Simulation summary

r2SCAN+rVV10 run on AsH3 on O-precovered Ru(0001) (quarter monolayer, hcp hollows, 2×2 periodicity), non-dissociative adsorption, θ = 0.99 nm⁻² (remark: at best metastable, as a reacted form is lower in r2SCAN+rVV10) finished: net atoms-in-molecules (Bader) charge on the adsorbate = 0.23 e, work function change upon adsorption = -0.64 eV